Calculated properties

## Ba5Nd8Mn4O21 (space group I4/m)
r²SCAN+U results
C11: 188 GPa
C12: 73.6 GPa
C13: 69.3 GPa
C33: 238 GPa
C44: 43.3 GPa
C66: 51.6 GPa

## Rb2CrMoN4 (space group R3)
r²SCAN results
valence-band separation Ev1 − Ev2 within the VBM spin channel: 0.25 eV

## LaMgIn6 (space group P4/mmm)
r²SCAN results
product of resistivity and electron mean free path along the least favourable axis: 11.9 ×10⁻¹⁶ Ω m²

## BaZn₂(BO₃)₂ (space group P-1)
r²SCAN results
energy above the ground-state hull: 38 meV/atom
cohesion energy: 5.53 eV per atom
ρ_calc: 4.34 g/cm^3

## intermetallic RhPt₈ (space group I4/mmm)
r²SCAN results
reflectivity (450 nm): 70 %
reflectivity (550 nm): 75 %
reflectivity (633 nm): 76 %
reflectivity (650 nm): 76 %

## yttrium aluminum gallium garnet (Y₃Ga₃Al₂O₁₂)
r²SCAN shifted to the HSE06 gap results
direct-transition absorption onset at α = 10 × 10⁴ cm⁻¹: 6.90 eV
coefficient of direct absorption for 589 nm light: 0.00 per μm
ideal solar cell efficiency for a 0.5 μm thick absorber with direct absorption only: 0.0 %

## intermetallic Zr₄Ni₂Ga₅ (space group P2/m)
r²SCAN results
reflectivity (450 nm): 51 %
reflectivity (550 nm): 52 %
reflectivity (633 nm): 53 %
reflectivity (650 nm): 53 %

## ordered Mg₀.₈Zn₀.₂Pd (space group P4/mmm)
r²SCAN results
zinc electric field gradient (Vzz): -1.45 ×10²¹ V/m²
EFG asymmetry parameter η at the Zn site: 0.00
magnitude of the Zn quadrupole coupling constant: 4.28 MHz
highest pure quadrupole resonance frequency of zinc: 1.28 MHz

## Yb5Si3O12S (space group P63/m)
r²SCAN results
enthalpy of formation: -3.31 eV per atom

## cesium potassium aluminum arsenide CsK₂AlAs₂ (space group Ibam)
r²SCAN+rVV10 results
magnitude of the K quadrupole coupling constant: 4.93 MHz
highest pure quadrupole resonance frequency of potassium: 2.57 MHz
aluminum electric field gradient (Vzz): -0.37 ×10²¹ V/m²
EFG asymmetry parameter η at the Al site: 0.92
magnitude of the Al quadrupole coupling constant: 1.33 MHz
highest pure quadrupole resonance frequency of aluminum: 0.356 MHz

## Sr₂GeO₄ (space group P2₁/m)
r²SCAN with spin–orbit coupling results
spin splitting ΔEVB: 0.00 meV
spin-splitting parameter α of the valence band: 0.00 eV Å
conduction-band spin splitting: 0.00 meV
conduction-band spin-splitting coefficient α: 0.00 eV Å

## YMgPt2Al2 (space group P-3m1)
r²SCAN results
shortest Pt–Al distance: 2.53 Å
shortest Mg–Al distance: 2.83 Å
shortest Y–Pt distance: 3.14 Å

## YSb₃S₆ (space group P2₁/m)
r²SCAN+rVV10 results
enthalpy of formation: -0.84 eV per atom

## thallium nickel plutonium oxide Tl₂NiPu₃O₁₂ (space group C2/m)
r²SCAN results
valence-band hole effective mass at an angle of 25° to the reciprocal axis c*: 2.1 m_e
hole effective mass along b: 5.0 m_e
effective mass of holes at an angle of 4° to [10−1]: 8.4 m_e

## lithium cerium yttrium selenide Li₄CeY₃Se₈ (space group R-3m)
r²SCAN results
total magnetic moment per atom: 0.00 μB per atom

## yttrium magnesium iron carbide Y₂MgFeC (space group P4/mmm)
r²SCAN results
bare plasma frequency ωpl: 2.41 eV
root-mean-square Fermi velocity: 2.50 ×10⁵ m/s
interconnect figure of merit ρλ: 23.2 ×10⁻¹⁶ Ω m²
ωp,min: 2.01 eV
ωp,max: 2.59 eV
product of bulk resistivity and mean free path (ρ0λ) along the optimal axis: 20.0 ×10⁻¹⁶ Ω m²